UOsGa5 (P4/mmm): calculated and measured properties

Lattice constant c. Measurements give 6.813 Å (HoGa5Co type). Calculations give 6.61 Å with PBEsol.

Lattice constant a. In the lab it is 4.318 Å (HoGa5Co type). Calculations give 4.325 Å with PBEsol.